MgGeTeO6 (P-31c); DFT (r2SCAN); lattice contribution to the thermal conductivity at 300 K, maximized over direction (Boltzmann equation, r2SCAN functional) 14.61 W/m·K